Simulation summary

Ta2Se in P4/nmm, tetragonal, Na(Ta) center (13-fold site), site fraction 1/16 by HSE (remark: doubtful: it includes the strain energy of another functional's geometry) → ΔE_sub 0.62 eV